{"compound": "HfPTi₂", "space_group": "Cmcm", "method": "r2SCAN meta-GGA", "magnetic moment [μB per atom]": 0.00}
{"compound": "Bi₁₅GaO₄₀Zr₈", "space_group": "P1", "method": "r2SCANh", "magnetic moment [μB per atom]": 0.00}
{"compound": "Br₆K₄Mg", "space_group": "R3̄c", "method": "r2SCAN+rVV10", "magnetic moment [μB per atom]": 0.00}
{"compound": "GaTi₂Zn", "space_group": "P4/mmm", "method": "r2SCAN meta-GGA", "magnetic moment [μB per atom]": 0.00}